r2SCAN+rVV10 predicts that antiperovskite La3NSn has a 5d orbital population per La atom (occupied states) of 1.9, a DOS-weighted average of E − EF over occupied La 5d states of -2.06 eV, a 4f orbital population per La atom (occupied states) of 0.2, a DOS-weighted average of E − EF over occupied La 4f states of -2.01 eV, a 5s orbital population per Sn atom (occupied states) of 1.4 and a DOS-weighted average of E − EF over occupied Sn 5s states of -7.29 eV. r²SCAN gives K2NaO4P (I-4, No. 82) a 3p orbital population per K atom (occupied states) of 6.0, an occupied K 3p band centre relative to the VBM of -12.12 eV, a 3p orbital population per P atom (occupied states) of 1.1, an occupied P 3p band centre relative to the VBM of -4.26 eV, a 2p orbital population per O atom (occupied states) of 5.2 and an occupied O 2p band centre relative to the VBM of -1.95 eV. r²SCAN gives As2K2O8Sn (P-3, No. 147) a 3p orbital population per K atom (occupied states) of 6.0, an occupied K 3p band centre relative to the VBM of -10.95 eV, a 5s orbital population per Sn atom (occupied states) of 0.6, an occupied Sn 5s band centre relative to the VBM of -6.98 eV, a 5p orbital population per Sn atom (occupied states) of 0.9 and an occupied Sn 5p band centre relative to the VBM of -4.48 eV. r2SCAN+rVV10 gives Pu2Se3Th (C2/m, No. 12) a 4p orbital population per Se atom (occupied states) of 4.2 and a DOS-weighted average of E − EF over occupied Se 4p states of -4.63 eV. r2SCAN+rVV10 gives K2Ag2ThS4 (C2/m) a 3p orbital population per K atom (occupied states) of 6.0, an occupied K 3p band centre relative to the VBM of -13.70 eV, a 4d orbital population per Ag atom (occupied states) of 9.8, an occupied Ag 4d band centre relative to the VBM of -3.72 eV, a 6d orbital population per Th atom (occupied states) of 2.3 and a 5f orbital population per Th atom (occupied states) of 0.7. r2SCAN+rVV10 predicts that Pb2Hf3S8 (C2/m) has a 6s orbital population per Pb atom (occupied states) of 1.9, an occupied Pb 6s band centre relative to the VBM of -6.81 eV, a 6p orbital population per Pb atom (occupied states) of 1.4, a 5d orbital population per Hf atom (occupied states) of 2.6, a 3p orbital population per S atom (occupied states) of 4.7 and an occupied S 3p band centre relative to the VBM of -2.46 eV. r2SCAN+rVV10 gives C4H4BrCu3N6 (P-1, No. 2) a 1s orbital population per H atom (occupied states) of 0.6, an occupied H 1s band centre relative to the VBM of -7.80 eV, a 4p orbital population per Br atom (occupied states) of 5.7 and an occupied Br 4p band centre relative to the VBM of -2.84 eV. r²SCAN gives Ga2Sb2Zr5 (Cmce, No. 64) a 5s orbital population per Sb atom (occupied states) of 1.5, a DOS-weighted average of E − EF over occupied Sb 5s states of -9.93 eV, a 5p orbital population per Sb atom (occupied states) of 3.6 and a DOS-weighted average of E − EF over occupied Sb 5p states of -3.21 eV. r2SCAN+rVV10 predicts that 1T-Se2Zr has a 4d orbital population per Zr atom (occupied states) of 2.7, a 4p orbital population per Se atom (occupied states) of 4.5 and an occupied Se 4p band centre relative to the VBM of -2.53 eV. r²SCAN gives GaMo2O8Tl (P-3m1, No. 164) a 4p orbital population per Ga atom (occupied states) of 0.7, an occupied Ga 4p band centre relative to the VBM of -4.33 eV, a 4d orbital population per Mo atom (occupied states) of 3.4, an occupied Mo 4d band centre relative to the VBM of -3.56 eV, a 2p orbital population per O atom (occupied states) of 4.8 and an occupied O 2p band centre relative to the VBM of -1.91 eV. r²SCAN predicts that B2CaLi4O6 (Pnnm, No. 58) has a 2p orbital population per B atom (occupied states) of 1.1, an occupied B 2p band centre relative to the VBM of -3.92 eV, a 2p orbital population per O atom (occupied states) of 5.2 and an occupied O 2p band centre relative to the VBM of -2.21 eV. r²SCAN gives AuPd4Y (F-43m, No. 216) a 4d orbital population per Y atom (occupied states) of 1.9, a DOS-weighted average of E − EF over occupied Y 4d states of -2.47 eV, a 4d orbital population per Pd atom (occupied states) of 9.3, a DOS-weighted average of E − EF over occupied Pd 4d states of -2.68 eV, a 5d orbital population per Au atom (occupied states) of 9.7 and a DOS-weighted average of E − EF over occupied Au 5d states of -3.76 eV. r2SCAN+U predicts that Fe5O24P6W (P1, No. 1) has a 3d orbital population per Fe atom (occupied states) of 5.8, an occupied Fe 3d band centre relative to the VBM of -5.42 eV, a 5d orbital population per W atom (occupied states) of 3.3, an occupied W 5d band centre relative to the VBM of -5.50 eV, a 3p orbital population per P atom (occupied states) of 1.0 and an occupied P 3p band centre relative to the VBM of -6.45 eV. r²SCAN gives Cs2F6PdZn (Fm-3m, No. 225) a 2p orbital population per F atom (occupied states) of 5.8 and an occupied F 2p band centre relative to the VBM of -3.13 eV. r²SCAN predicts that In2YZr (Pmmm, No. 47) has a 5p orbital population per In atom (occupied states) of 2.2 and a DOS-weighted average of E − EF over occupied In 5p states of -2.47 eV. r2SCAN+U gives TlSrMoF6 (P-31c) a 6s orbital population per Tl atom (occupied states) of 1.9, an occupied Tl 6s band centre relative to the VBM of -3.01 eV, a 6p orbital population per Tl atom (occupied states) of 0.3, an occupied Tl 6p band centre relative to the VBM of -4.51 eV, a 4d orbital population per Mo atom (occupied states) of 3.9 and an occupied Mo 4d band centre relative to the VBM of -2.45 eV. r²SCAN predicts that Ga3Ru4Ti2 (P-3m1, No. 164) has a 4p orbital population per Ga atom (occupied states) of 2.2 and a DOS-weighted average of E − EF over occupied Ga 4p states of -3.85 eV. r²SCAN gives S28Si4SnY12 (P1, No. 1) a 4d orbital population per Y atom (occupied states) of 1.7, a 5s orbital population per Sn atom (occupied states) of 1.1, an occupied Sn 5s band centre relative to the VBM of -8.54 eV, a 5p orbital population per Sn atom (occupied states) of 2.0, a 3p orbital population per Si atom (occupied states) of 2.2 and a 3p orbital population per S atom (occupied states) of 4.7. r²SCAN gives Mg3Pd6Pt (P21/m, No. 11) a 4d orbital population per Pd atom (occupied states) of 9.5, a DOS-weighted average of E − EF over occupied Pd 4d states of -2.63 eV, a 5d orbital population per Pt atom (occupied states) of 9.1 and a DOS-weighted average of E − EF over occupied Pt 5d states of -2.87 eV. r²SCAN gives F4MgSr (Cmc21, No. 36) a 2p orbital population per F atom (occupied states) of 5.8 and an occupied F 2p band centre relative to the VBM of -1.14 eV. r²SCAN predicts that K2NpPd2S4 (C2/m, No. 12) has a 3p orbital population per K atom (occupied states) of 6.0, a DOS-weighted average of E − EF over occupied K 3p states of -14.29 eV, a 4d orbital population per Pd atom (occupied states) of 9.1, a DOS-weighted average of E − EF over occupied Pd 4d states of -2.71 eV, a 6d orbital population per Np atom (occupied states) of 2.4 and a 5f orbital population per Np atom (occupied states) of 4.0. r²SCAN predicts that Ba2Mg4ZnGa3 (P-4m2) has a 5p orbital population per Ba atom (occupied states) of 6.0, a DOS-weighted average of E − EF over occupied Ba 5p states of -13.59 eV, a 3d orbital population per Zn atom (occupied states) of 10, a DOS-weighted average of E − EF over occupied Zn 3d states of -7.37 eV, a 4s orbital population per Ga atom (occupied states) of 1.7 and a DOS-weighted average of E − EF over occupied Ga 4s states of -5.88 eV. r2SCAN+rVV10 predicts that As2K4Zn (R-3m, No. 166) has a 4p orbital population per As atom (occupied states) of 4.7 and an occupied As 4p band centre relative to the VBM of -0.82 eV. r²SCAN gives F3O2Rb2V (Pnma, No. 62) a 4p orbital population per Rb atom (occupied states) of 6.0, an occupied Rb 4p band centre relative to the VBM of -8.27 eV, a 3d orbital population per V atom (occupied states) of 2.9, an occupied V 3d band centre relative to the VBM of -3.13 eV, a 2p orbital population per O atom (occupied states) of 4.7 and an occupied O 2p band centre relative to the VBM of -1.74 eV. r2SCAN+rVV10 gives CCsNSe (Pnma, No. 62) a 4p orbital population per Se atom (occupied states) of 4.4 and an occupied Se 4p band centre relative to the VBM of -1.45 eV. r²SCAN gives CsF6Se (R-3m, No. 166) a 5p orbital population per Cs atom (occupied states) of 6.0, an occupied Cs 5p band centre relative to the VBM of -6.25 eV, a 4p orbital population per Se atom (occupied states) of 1.4, an occupied Se 4p band centre relative to the VBM of -7.84 eV, a 2p orbital population per F atom (occupied states) of 5.4 and an occupied F 2p band centre relative to the VBM of -4.35 eV. r²SCAN predicts that Cu3La3Ni (C2/m, No. 12) has a 5d orbital population per La atom (occupied states) of 2.4, a DOS-weighted average of E − EF over occupied La 5d states of -1.94 eV, a 4f orbital population per La atom (occupied states) of 0.2, a DOS-weighted average of E − EF over occupied La 4f states of -1.73 eV, a 3d orbital population per Ni atom (occupied states) of 8.9 and a DOS-weighted average of E − EF over occupied Ni 3d states of -1.74 eV. r2SCAN+U gives SrCdMn2F8 (Cmmm) a 4d orbital population per Cd atom (occupied states) of 10, an occupied Cd 4d band centre relative to the VBM of -7.01 eV, a 3d orbital population per Mn atom (occupied states) of 5.1, an occupied Mn 3d band centre relative to the VBM of -1.84 eV, a 2p orbital population per F atom (occupied states) of 5.8 and an occupied F 2p band centre relative to the VBM of -4.08 eV. r²SCAN gives Sc2Hf4In3N3 (C2/c) a 5p orbital population per In atom (occupied states) of 2.3, a DOS-weighted average of E − EF over occupied In 5p states of -2.89 eV, a 2p orbital population per N atom (occupied states) of 4.1 and a DOS-weighted average of E − EF over occupied N 2p states of -5.46 eV. r²SCAN predicts that F6ReTl (C2/m, No. 12) has a 2p orbital population per F atom (occupied states) of 5.5 and an occupied F 2p band centre relative to the VBM of -5.22 eV. r2SCAN+rVV10 predicts that Rb6LuS4 (P63mc) has a 4p orbital population per Rb atom (occupied states) of 6.0, a DOS-weighted average of E − EF over occupied Rb 4p states of -13.72 eV, a 5d orbital population per Lu atom (occupied states) of 2.1, a 4f orbital population per Lu atom (occupied states) of 14, a DOS-weighted average of E − EF over occupied Lu 4f states of -6.06 eV and a 3p orbital population per S atom (occupied states) of 5.1. r2SCAN+rVV10 predicts that ordered CdSe0.5S0.5 (P-4m2, No. 115) has a 4d orbital population per Cd atom (occupied states) of 10, an occupied Cd 4d band centre relative to the VBM of -7.75 eV, a 4p orbital population per Se atom (occupied states) of 5.2, an occupied Se 4p band centre relative to the VBM of -1.87 eV, a 3p orbital population per S atom (occupied states) of 5.2 and an occupied S 3p band centre relative to the VBM of -2.22 eV.